We ran r2SCAN+rVV10, without spin-orbit coupling, over all directions on TlCdI₃ (thallium cadmium iodide) (space group Pnma) and found that its conduction-band effective mass is 0.57 m0.